First-principles data

1. Ni2Al3 (No. 164), sodium diffusion via vacancies, substitutional on the Al site, paired with V_Al: PBEsol on r²SCAN geometries (remark: not checked against measurements; an upper bound; activation energies built on it missed their lab check) migration barrier (within the (001) plane) 1.99 eV, upper bound on the migration barrier (in all three dimensions) 2.35 eV, top of the highest hop in which the guest moves (above the lowest guest-vacancy pair) 1.63 eV
2. diffusion of the pair of substitutional Cl and a vacancy on Si sites along the Σ11 (113)[1-10] symmetric tilt grain boundary in fluorite NiSi2: PBEsol (remark: not checked against measurements) migration barrier (along [1-10]) 1.65 eV, migration barrier (along [33-2]) 2.26 eV, migration barrier in the easiest direction minus the bulk's 0.05 eV, migration barrier in the easiest direction minus the bulk's, plus the segregation energy -1.03 eV
3. ScAl (No. 221), hafnium diffusion via vacancies, substitutional on the Sc site, paired with V_Sc: PBEsol on r²SCAN geometries (remark: not checked against measurements; the whole cell distorts, so it may depend on the cell's size; activation energies built on it missed their lab check) migration barrier (in all three dimensions) 1.84 eV, top of the highest hop in which the guest moves (above the lowest guest-vacancy pair) 1.84 eV
4. diffusion of the pair of substitutional Ni and a vacancy on Ru sites in bulk CsCl-type RuAl: r²SCAN (remark: not checked against measurements) migration barrier 2.16 eV
5. molybdenum monocarbide (No. 187), osmium diffusion via vacancies, substitutional on the Mo site, paired with V_Mo: optB86b-vdW on r²SCAN geometries (remark: not checked against measurements; activation energies built on it missed their lab check) migration barrier (along [001]) 3.45 eV, upper bound on the migration barrier (in all three dimensions) 4.20 eV, top of the highest hop in which the guest moves (above the lowest guest-vacancy pair) 2.74 eV
6. zirconium carbide (No. 225), tantalum diffusion via vacancies, substitutional on the Zr site, paired with V_Zr: RPBE on r²SCAN geometries (remark: not checked against measurements; a lower path may be missing; activation energies built on it missed their lab check) migration barrier (in all three dimensions) 5.24 eV, top of the highest hop in which the guest moves (above the lowest guest-vacancy pair) 5.05 eV
7. AuAl2 (Fm-3m), Na migration by the vacancy mechanism, on Al's site, paired with a vacancy of Al: r²SCAN (remark: not checked against measurements; activation energies built on it missed their lab check) migration barrier (in all three dimensions) 1.12 eV, top of the highest hop in which the guest moves (above the lowest guest-vacancy pair) 0.11 eV
8. gold (No. 225), gold-vacancy-assisted migration of gold-site rhenium, path: the lowest for long-range travel: PBEsol migration barrier 1.73 eV
9. divanadium nitride (No. 162), Mo(i) diffusion: HSE06 on r²SCAN geometries (remark: not checked against measurements; a hybrid on so coarse a k-mesh is unreliable in a metal) migration barrier (within the (001) plane) 1.33 eV
10. diffusion of the pair of substitutional Cl and a vacancy on Al sites along the Σ3 (112)[1-10] symmetric tilt grain boundary in CsCl-type NiAl: PBEsol (remark: not checked against measurements; the defect's lowest form includes an antisite, and might come apart; a path might leave an antisite behind; a lower path may exist) migration barrier (along [1-10]) 2.26 eV, migration barrier (along [11-1]) 2.45 eV, migration barrier in the easiest direction minus the bulk's 0.34 eV, migration barrier in the easiest direction minus the bulk's, plus the segregation energy -0.89 eV
11. Ti3SiC2 (P63/mmc), Os migration by the vacancy mechanism, on Si's site, paired with a vacancy of Si: RPBE on r²SCAN geometries (remark: not checked against measurements; activation energies built on it missed their lab check) migration barrier (within the (001) plane) 0.73 eV, top of the highest hop in which the guest moves (above the lowest guest-vacancy pair) 0.66 eV
12. hexagonal lanthanum oxide, Zr(i) diffusion, path: the lowest for long-range travel within one plane, charge +2: PBEsol (remark: not checked against measurements) migration barrier 2.21 eV